DFT results

zincblende carborundum (110), 10.8-Å-thick slab passivated with hydrogen by PBE => valence band maximum below the vacuum level 5.1 eV